First-principles data

At the PBEsol level, a neutral vacancy on the sodium sublattice (VNa) (site 2 of 3) in ReNa₅O₆ [C2/m] (supercell size: 36 atoms, reference: pure elements) shows a formation energy of 3.73 eV.
According to vdW-DF, Mg3ZnSiGeO8 [P3m1] has a formation energy of -2.44 eV per atom.
At the PBE level, the ZnHgMgTe₃ (112̄0) surface [P3m1] (slab thickness = 6.7 Å) shows an electron affinity of 3.34 eV.
At the PBEsol level, the wurtzite magnesium telluride (101̄0) surface (slab thickness = 7.9 Å) shows an ionization energy of 5.90 eV.